First-principles data

Calculations on Rb2VF2Br4 (I4/mmm) with HSE06 yield a magnetic moment of 0.11 μB per atom. With r²SCAN, we obtain for the (100) surface of Pt8Ni (I4/mmm) (4.1 Å film) a magnetic moment of 0.65 μB per atom. Calculations on the (11-20) face of intermetallic FeIr2Pd (R3m) (5.4 Å film) with r²SCAN yield a magnetic moment of 0.87 μB per atom. With PBEsol, we obtain for the (11-20) face of NiF3 (nickel fluoride) (R-3) (7.2 Å film) a magnetic moment of 0.25 μB per atom. Calculations on VCr7C4O4 (Cm) with PBEsol (remark: doubtful: the cells may be in different spin or electronic states, so their differences needn't come from the stated change) yield a magnetic moment of 0.07 μB per atom. With r²SCAN, we obtain for the (110) surface of CoPd2Al3 (P4/mmm) (6.2 Å film) a magnetic moment of 0.15 μB per atom. With HSE12s, we obtain for Ba3PdPt2Mn3Ga3 (Cm) a magnetic moment of 1.07 μB per atom. With r²SCAN, we obtain for the (11-20) face of intermetallic TiCo2Al2 (R3m) (8.2 Å film) (remark: doubtful: the cells may differ in a second way, such as a distortion that only some of them made, so their differences needn't come from the stated change) a magnetic moment of 0.36 μB per atom. With PBEsol, we obtain for the (110) surface of NbRhSb (F-43m) (4.3 Å film) a magnetic moment of 0.27 μB per atom. With r²SCAN, we obtain for SmScSi (I4/mmm) a magnetic moment of 2.04 μB per atom. With r2SCAN+D3(BJ), we obtain for a 2D form of MnRuSe2 (manganese ruthenium selenide) (P-4m2) (4 layers) (remark: doubtful) a magnetic moment of 0.51 μB per atom. Calculations on InCrS3 (indium chromium sulfide) (Cmc21) with LDA yield a magnetic moment of 0.60 μB per atom. With PBEsol, we obtain for the (001) face of RbSmC2O6 (C2/c) (10.0 Å film) a magnetic moment of 0.50 μB per atom. Calculations on the (11-20) surface of KPrS2 (R-3m) (4.1 Å film) with HSE06 yield a magnetic moment of 0.50 μB per atom. Calculations on the (010) surface of MgVO3 (Cmcm) (5.1 Å film) with PBEsol yield a magnetic moment of 0.20 μB per atom. Calculations on a 2D form of Hf3V2S10 (hafnium vanadium sulfide) (C2/m) (1 layer) with HSE06+D3(BJ) yield a magnetic moment of 0.13 μB per atom. With LDA, we obtain for RhCo (P2/m) a magnetic moment of 0.84 μB per atom. With r²SCAN, we obtain for intermetallic Co3Zn (P4/mmm) a magnetic moment of 1.31 μB per atom. Calculations on the (10-11) surface of CoAs2O6 (P-31m) (12.1 Å film) with r2SCAN+rVV10 (remark: not the ground state) yield a magnetic moment of 0.33 μB per atom. With r²SCAN, we obtain for a (100) surface slab of CaFe2SiP (about 8 Å thick, with Sr for the outermost Ca) a magnetic moment of 0.92 μB per atom. With PBEsol, we obtain for Cd4MnS4Se (I-4) a magnetic moment of 0.50 μB per atom. Calculations on the (11-20) face of KGdS2 (potassium gadolinium sulfide) (R-3m) (8.1 Å film) with PBEsol+U yield a magnetic moment of 1.75 μB per atom. With r²SCAN, we obtain for Y2MnS4 (Fd-3m) a magnetic moment of 0.71 μB per atom. Calculations on Ba2VS4 (barium vanadium sulfide) (I4/mmm) with HSE06 yield a magnetic moment of 0.14 μB per atom. With PBEsol, we obtain for the (101) surface of V2MoRu3 (P4/mmm) (11.1 Å film) a magnetic moment of 0.11 μB per atom. With optPBE-vdW, we obtain for the (10-11) surface of Mn (R-3m) (10.6 Å film) (remark: doubtful) a magnetic moment of 0.06 μB per atom. Calculations on the (100) face of Co2Ge3O8 (C2/m) (9.5 Å film) with HISS yield a magnetic moment of 0.46 μB per atom. Calculations on intermetallic FeIr2Rh (I-4m2) with BEEF-vdW yield a magnetic moment of 0.80 μB per atom. Calculations on V2TaMoS8 (vanadium tantalum molybdenum sulfide) (Imm2) with rev-vdW-DF2 yield a magnetic moment of 0.14 μB per atom. With BEEF-vdW, we obtain for ErPd2In (Fm-3m) a magnetic moment of 0.66 μB per atom. With PBEsol, we obtain for intermetallic CoPt2Rh12 (I4/m) a magnetic moment of 0.17 μB per atom. Calculations on Sr3MnSnO7 (strontium manganese tin oxide) (I4mm) with r²SCAN (remark: not the ground state) yield a magnetic moment of 0.25 μB per atom.